When the reaction SiH4 → SiH3* + H* on a-Al₂O₃ with a surface OH coverage of 7.2 per nm² (1.11 nm² cell, gas at 10 Pa) is calculated with transition-state theory on r²SCAN+rVV10 (remark: this method missed its lab check on sticking probabilities; includes a surface proton's move; one patch of a glass that a learned potential made; the slab has a lower form; with estimated vibrations), the log10 of the pre-exponential factor for the reaction from the adsorbed state in s⁻¹ at 250 °C is 10.5 and the base-10 logarithm of the unimolecular rate constant from the adsorbed state in s⁻¹ at 250 °C is 1.3.
When the reaction [C4H9O3P]H* + Hf(NMe2)4 → [C4H9O3P]Hf(NMe2)3* + HNMe2 (Hf(NMe2)4 = tetrakis(dimethylamido)hafnium) at a full inhibitor layer of butylphosphonic acid (bound by BuPO3H2 + OH* → PC4H10O3* + H2O; 3.3 per nm²), less one molecule per cell, on a-HfO₂ with a surface OH coverage of 6.7 per nm² (1.19 nm² cell, gas at 10 Pa) is calculated with transition-state theory on r²SCAN+rVV10 (remark: not checked against measurements; from a constrained structure, not a true saddle; one patch of a glass that a learned potential made; the top may be a constrained point on the way into the layer; the true top may be higher; with estimated vibrations), the log10 of the pre-exponential factor for the reaction from the adsorbed state in s⁻¹ at 250 °C is 8.6 and the base-10 logarithm of the unimolecular rate constant from the adsorbed state in s⁻¹ at 250 °C is 3.7.
We ran transition-state theory on r²SCAN+rVV10 on the reaction Ru(EtCp)(dmpd) → Ru(EtCp)* + dmpd* (Ru(EtCp)(dmpd) = (2,4-dimethylpentadienyl)(ethylcyclopentadienyl)ruthenium) on bare Cu(111) (0.88 nm² cell, gas at 10 Pa) (remark: this method missed its lab check on sticking probabilities; a higher saddle may lie on the way; a structure isn't fully relaxed; crowded by its periodic images; the saddle covers only part of the step; with estimated vibrations) and found that its log10 of the pre-exponential factor for the reaction from the adsorbed state in s⁻¹ at 250 °C is 12.9 and its base-10 logarithm of the unimolecular rate constant from the adsorbed state in s⁻¹ at 250 °C is 0.2.
We ran transition-state theory on r²SCAN+rVV10 on the reaction TaCl5 → TaCl4* + Cl* at a full inhibitor layer of aniline (bound by aniline → C6H6N* + ½ H2; 2.6 per nm²) on bare (110) face of molybdenum (1.54 nm² cell, gas at 10 Pa) (remark: not checked against measurements; an unconfirmed saddle; the inhibitors move aside, over an unknown barrier; with estimated vibrations) and found that its log10 of the pre-exponential factor for the reaction from the adsorbed state in s⁻¹ at 400 °C is 13.2 and its base-10 logarithm of the unimolecular rate constant from the adsorbed state in s⁻¹ at 400 °C is -0.9.
We ran transition-state theory on r²SCAN+rVV10 on the reaction [C5H14NSi]* + Hf(NMe2)4 → NMe2* + [C5H14NSi]Hf(NMe2)3* (Hf(NMe2)4 = tetrakis(dimethylamido)hafnium) at a full inhibitor layer of (dimethylamino)trimethylsilane (bound by SiMe3(NMe2) → SiC5H14N* + ½ H2; 2.0 per nm²) on bare Co(0001) (1.47 nm² cell, gas at 10 Pa) (remark: not checked against measurements; a structure isn't fully relaxed; from a constrained structure, not a true saddle; with estimated vibrations) and found that its log10 of the pre-exponential factor for the reaction from the adsorbed state in s⁻¹ at 250 °C is 9.9 and its base-10 logarithm of the unimolecular rate constant from the adsorbed state in s⁻¹ at 250 °C is -12.8.
When the reaction O-[C3H9Si]* + Hf(NMe2)4 → O-Hf(NMe2)3* + [C3H9Si]NMe2 (Hf(NMe2)4 = tetrakis(dimethylamido)hafnium) at a full inhibitor layer of (dimethylamino)trimethylsilane (bound by SiMe3(NMe2) + H* → SiC3H9* + C2H7N; 2.5 per nm²) on OH-terminated disordered RuO₂ layer on Ru(0001) at 3.8 OH/nm², modelling native ruthenium oxide (1.57 nm² cell, gas at 10 Pa) is calculated with transition-state theory on r²SCAN+rVV10 (remark: not checked against measurements; a structure isn't fully relaxed; an upper limit; from a constrained structure, not a true saddle; one patch of a glass that a learned potential made; the true top may be higher; with estimated vibrations), the log10 of the pre-exponential factor for the reaction from the adsorbed state in s⁻¹ at 250 °C is 10.0 and the base-10 logarithm of the unimolecular rate constant from the adsorbed state in s⁻¹ at 250 °C is -11.9.
When the reaction [C5H7O2]* + Hf(MeCp)2Me(OMe) → Me* + [C5H7O2]Hf(MeCp)2(OMe) (Hf(MeCp)2Me(OMe) = methoxo(methyl)bis(methylcyclopentadienyl)hafnium) at a full inhibitor layer of acetylacetone (enol) (bound by Hacac + NH2* → C5H7O2* + NH3; 3.4 per nm²), less one molecule per cell, on amorphous Si₃N₄ surface with 4.3 NH₂ nm⁻² and 4.3 NH nm⁻² (1.16 nm² cell, gas at 10 Pa) is calculated with transition-state theory on r²SCAN+rVV10 (remark: not checked against measurements; a higher saddle may lie on the way; an unconfirmed saddle; its edge-sharing tetrahedra may be unusually reactive; one patch of a glass that a learned potential made; the slab has a lower form; with estimated vibrations), the log10 of the pre-exponential factor for the reaction from the adsorbed state in s⁻¹ at 250 °C is 9.8 and the base-10 logarithm of the unimolecular rate constant from the adsorbed state in s⁻¹ at 250 °C is -22.8.
When the reaction O-[C5H13O2Si]* + Hf(NEtMe)4 → O-Hf(NEtMe)3* + [C5H13O2Si]NEtMe (Hf(NEtMe)4 = tetrakis(ethylmethylamido)hafnium) at a full inhibitor layer of trimethoxy(propyl)silane (bound by Si(nPr)(OMe)3 + H* → SiC5H13O2* + CH4O; 2.8 per nm²), less one molecule per cell, on a-SiO₂ with a surface OH coverage of 4.1 per nm² (1.45 nm² cell, gas at 10 Pa) is calculated with transition-state theory on r²SCAN+rVV10 (remark: not checked against measurements; crowded by its periodic images; one patch of a glass that a learned potential made; the slab has a lower form; with estimated vibrations), the log10 of the pre-exponential factor for the reaction from the adsorbed state in s⁻¹ at 250 °C is 8.7 and the base-10 logarithm of the unimolecular rate constant from the adsorbed state in s⁻¹ at 250 °C is -13.8.
When the reaction MoO2Cl2 → MoO2Cl2* (between the inhibitors) at a full inhibitor layer of butylphosphonic acid (bound by BuPO3H2 → PC4H10O3* + ½ H2; 5.4 per nm²), less one molecule per cell, on bare (110) face of tungsten (1.48 nm² cell, gas at 10 Pa) is calculated with transition-state theory on r²SCAN+rVV10 (remark: not checked against measurements; from a constrained structure, not a true saddle; the adsorbed precursor is ionized, so this holds only at about one per cell; the inhibitors move aside, over an unknown barrier; the reference layer relaxed to a lower form; the top may be a constrained point on the way into the layer; with estimated vibrations), the log10 of the pre-exponential factor for the reaction from the adsorbed state in s⁻¹ at 400 °C is 12.2 and the base-10 logarithm of the unimolecular rate constant from the adsorbed state in s⁻¹ at 400 °C is 6.9.
We ran transition-state theory on r²SCAN+rVV10 on the reaction benzotriazole → C6H4N3* + H* (by N-H scission, with the H going to the surface's N) on pristine TiN(100) (1.16 nm² cell, gas at 10 Pa) (remark: this method missed its lab check on sticking probabilities; with estimated vibrations) and found that its log10 of the pre-exponential factor for the reaction from the adsorbed state in s⁻¹ at 250 °C is 13.2 and its base-10 logarithm of the unimolecular rate constant from the adsorbed state in s⁻¹ at 250 °C is 8.5.
We ran transition-state theory on r²SCAN+rVV10 on the reaction [C5H7O2]* + HfCl4 → Cl* + [C5H7O2]HfCl3* at a full inhibitor layer of acetylacetone (enol) (bound by Hacac + OH* → C5H7O2* + H2O; 2.0 per nm²), less one molecule per cell, on amorphous TiO2 with 4.1 OH per nm² (1.46 nm² cell, gas at 10 Pa) (remark: not checked against measurements; from a constrained structure, not a true saddle; one patch of a glass that a learned potential made; with estimated vibrations) and found that its log10 of the pre-exponential factor for the reaction from the adsorbed state in s⁻¹ at 250 °C is 13.1 and its base-10 logarithm of the unimolecular rate constant from the adsorbed state in s⁻¹ at 250 °C is 6.8.
We ran transition-state theory on r²SCAN+rVV10 on the reaction O-H* + Hf(MeCp)2Me2 → O-Hf(MeCp)Me2* + MeCpH (Hf(MeCp)2Me2 = dimethylbis(methylcyclopentadienyl)hafnium) on hydroxylated m-ZrO₂(1̄11), bridging OH coverage 4.5 nm⁻² (1.33 nm² cell, gas at 10 Pa) (remark: this method missed its lab check on sticking probabilities; a lower path may exist; with estimated vibrations) and found that its log10 of the pre-exponential factor for the reaction from the adsorbed state in s⁻¹ at 250 °C is 11.6 and its base-10 logarithm of the unimolecular rate constant from the adsorbed state in s⁻¹ at 250 °C is 1.3.
When the reaction Hf(NEtMe)4 → Hf(NEtMe)3* + NEtMe* (Hf(NEtMe)4 = tetrakis(ethylmethylamido)hafnium) at a full inhibitor layer of 3-hexyne (bound by hexyne → C6H9* + ½ H2; 3.2 per nm²), less one molecule per cell, on bare (0001) face of ruthenium (1.57 nm² cell, gas at 10 Pa) is calculated with transition-state theory on r²SCAN+rVV10 (remark: not checked against measurements; a structure isn't fully relaxed; from a constrained structure, not a true saddle; with estimated vibrations), the log10 of the pre-exponential factor for the reaction from the adsorbed state in s⁻¹ at 250 °C is 9.7 and the base-10 logarithm of the unimolecular rate constant from the adsorbed state in s⁻¹ at 250 °C is -10.0.
We ran transition-state theory on r²SCAN+rVV10 on the reaction SiH4 → SiH3* + H* (opening one of the surface's Si-Ge bonds) on H-terminated Si₀.₅Ge₀.₅(100)-(2×1) (one H per dimer atom) (1.22 nm² cell, gas at 10 Pa) (remark: this method missed its lab check on sticking probabilities; one random arrangement of the alloy; with estimated vibrations) and found that its log10 of the pre-exponential factor for the reaction from the adsorbed state in s⁻¹ at 250 °C is 12.2 and its base-10 logarithm of the unimolecular rate constant from the adsorbed state in s⁻¹ at 250 °C is -7.7.
When the reaction O-H* + HfCl4 → O-HfCl3* + HCl at a full inhibitor layer of ethanol (bound by EtOH + OH* → C2H5O* + H2O; 5.6 per nm²), less one molecule per cell, on Cu₂O(100) with 5.6 bridging OH per 100 Å² (model for the native oxide on copper) (1.43 nm² cell, gas at 10 Pa) is calculated with transition-state theory on r²SCAN+rVV10 (remark: not checked against measurements; with estimated vibrations), the log10 of the pre-exponential factor for the reaction from the adsorbed state in s⁻¹ at 250 °C is 13.1 and the base-10 logarithm of the unimolecular rate constant from the adsorbed state in s⁻¹ at 250 °C is 4.8.
When the reaction [C2H3O2]* + MoO2Cl2 → Cl* + [C2H3O2]MoO2Cl at a full inhibitor layer of acetic acid (bound by AcOH + OH* → C2H3O2* + H2O; 3.4 per nm²), less one molecule per cell, on a-WO₃ with 4.1 OH/nm² (W native oxide model) (1.46 nm² cell, gas at 10 Pa) is calculated with transition-state theory on r²SCAN+rVV10 (remark: not checked against measurements; from a constrained structure, not a true saddle; one patch of a glass that a learned potential made; with estimated vibrations), the log10 of the pre-exponential factor for the reaction from the adsorbed state in s⁻¹ at 400 °C is 13.2 and the base-10 logarithm of the unimolecular rate constant from the adsorbed state in s⁻¹ at 400 °C is -2.3.
When the reaction MoCl5 → MoCl4* + Cl* at a full inhibitor layer of trimethoxy(propyl)silane (bound by Si(nPr)(OMe)3 → SiC5H13O2* + CH3O*; 1.3 per nm²) on bare C54-TiSi2(001) (1.57 nm² cell, gas at 10 Pa) is calculated with transition-state theory on r²SCAN+rVV10 (remark: not checked against measurements; an unconfirmed saddle; other bonds change too; the inhibitors move aside, over an unknown barrier; the slab has a lower form; with estimated vibrations), the log10 of the pre-exponential factor for the reaction from the adsorbed state in s⁻¹ at 400 °C is 13.2 and the base-10 logarithm of the unimolecular rate constant from the adsorbed state in s⁻¹ at 400 °C is 12.7.
We ran transition-state theory on r²SCAN+rVV10 on the reaction SiMe3(NMe2) → SiMe3* + NMe2* (SiMe3(NMe2) = (dimethylamino)trimethylsilane) on amorphous InGaZnO4 with 6.9 OH per nm² (1.16 nm² cell, gas at 10 Pa) (remark: this method missed its lab check on sticking probabilities; a lower path may exist; one patch of a glass that a learned potential made; the slab has a lower form; with estimated vibrations) and found that its log10 of the pre-exponential factor for the reaction from the adsorbed state in s⁻¹ at 250 °C is 11.4 and its base-10 logarithm of the unimolecular rate constant from the adsorbed state in s⁻¹ at 250 °C is 3.6.